Simulation summary

Crystal	Space group	Theory	Calculated bandgap energy [eV]
ordered ZnSn0.5Ge0.5As2	I-4	HSE06	0.83
VBO4	I-4	HSE06 with spin-orbit coupling	4.49
K2Ca4USi4O16	P-1	HSE06	4.01
Cu2C5NH12Br3	P-1	HSE06	3.73
InRe4C14O14I3	P-1	HSE06	2.83
Ag4Ta7VF48	P1	HSE06	3.21
Sc2SiSe	Cmcm	r2SCAN	0.00
CaZn2(PO4)2	P-1	HSE06	5.89